Computed values

a-HfO2–TiO2 (51 mol% HfO2, 49 mol% TiO2) by r²SCAN+rVV10 (remark: a learned potential made the glass) -> density 6.911 g/cm³, Young's modulus 122 GPa, mean coordination of the cations 6.08, mean bond length 2.031 Å, formation energy -3.51 eV/atom
amorphous Sb32Si7Te61 by r2SCAN meta-GGA (remark: a learned potential made the glass) -> static dielectric constant 34.4
amorphous Ti35Si33Nb32 oxide by r²SCAN with HSE06's shift (remark: a learned potential made the glass) -> calculated Tauc gap 4.42 eV, refractive index at 633 nm 1.938
a-Ge26Te74 (at.%) by HSE06 hybrid DFT (remark: a learned potential made the glass) -> calculated gap without tail states 1.29 eV
amorphous Hf66Al19Zr15 oxynitride with 50% N by r2SCAN meta-GGA (remark: a learned potential made the glass) -> static dielectric constant 22.7
a-Ge23Se77 (at.%) by r²SCAN with HSE06's shift (remark: a learned potential made the glass) -> refractive index at 1550 nm 2.490
Cu36Zr33B31 amorphous alloy (at.%) by r2SCAN meta-GGA (remark: a learned potential made the glass) -> density 6.895 g/cm³, mean coordination 11.0, mean bond length 2.638 Å, formation energy -0.245 eV/atom
a-Si11.5As24Se23.2S41.3 (at.%) by r²SCAN+D3 (remark: a learned potential made the glass) -> formation energy -0.227 eV/atom
Fe76Co14P10 amorphous alloy (at.%) by r2SCAN meta-GGA (remark: a learned potential made the glass) -> density 7.516 g/cm³, mean coordination 12.5, mean bond length 2.574 Å, formation energy -0.0135 eV/atom
amorphous Si91Mg9 oxynitride with 70% N by r²SCAN+rVV10 (remark: a learned potential made the glass) -> density 2.968 g/cm³, Young's modulus 198 GPa, mean coordination of the cations 4.12, mean bond length 1.766 Å, formation energy -1.56 eV/atom
amorphous Si94Ca6 oxynitride with 27% N by r²SCAN+rVV10 (remark: a learned potential made the glass) -> density 2.426 g/cm³, Young's modulus 92.4 GPa, mean coordination of the cations 4.13, mean bond length 1.736 Å, formation energy -2.37 eV/atom
a-Zr0.83La0.17O1.77N0.09 by r²SCAN with HSE06's shift (remark: a learned potential made the glass) -> calculated Tauc gap 4.18 eV, refractive index at 633 nm 2.200
a-Si0.75Sr0.15Al0.1O0.74N0.71 by r2SCAN meta-GGA (remark: a learned potential made the glass) -> static dielectric constant 7.78
a-P15Te50S35 (at.%) by r²SCAN with HSE06's shift (remark: a learned potential made the glass) -> refractive index at 1550 nm 3.865
a-Si0.94Ca0.06O0.08N1.24 by r²SCAN with HSE06's shift (remark: a learned potential made the glass) -> calculated Tauc gap 4.54 eV, refractive index at 633 nm 2.004
a-Si0.5La0.35B0.15O1.55N0.13 by r²SCAN with HSE06's shift (remark: a learned potential made the glass) -> refractive index at 633 nm 1.768
a-C15H50N12Si23 (mass density 2.273 g cm⁻³) by r²SCAN+rVV10 (remark: a learned potential made the glass) -> Young's modulus 126 GPa, mean bond length 1.819 Å, formation energy -0.201 eV/atom, pressure 12 GPa
a-Si0.58Y0.37Al0.05O0.82N0.65 by r2SCAN meta-GGA (remark: a learned potential made the glass) -> static dielectric constant 12.6
a-As18Te57Se13S12 (at.%) by r²SCAN+rVV10 (remark: a learned potential made the glass) -> density 5.119 g/cm³, Young's modulus 19.6 GPa, mean coordination 2.31, mean bond length 2.629 Å, formation energy 0.0672 eV/atom
a-Si0.4Y0.28Al0.22B0.1O1.34N0.24 by r²SCAN+rVV10 (remark: a learned potential made the glass) -> density 3.453 g/cm³, Young's modulus 99.3 GPa, mean coordination of the cations 4.68, mean bond length 1.948 Å, formation energy -2.93 eV/atom
a-Ge41Te59 (at.%) by r²SCAN with HSE06's shift (remark: a learned potential made the glass; this method failed a lab check: Tauc gap, between like materials) -> calculated Tauc gap 0.403 eV
amorphous Ti70Pb30 oxide by r2SCAN meta-GGA (remark: a learned potential made the glass) -> static dielectric constant 29.7
a-Si11.5As24Se64.5 (at.%) by HSE06 hybrid DFT (remark: a learned potential made the glass) -> calculated gap without tail states 2.52 eV
a-SiO2–Al2O3–P2O5 (57.1 mol% SiO2, 21.4 mol% Al2O3, 21.4 mol% P2O5) by r2SCAN meta-GGA (remark: a learned potential made the glass) -> static dielectric constant 4.48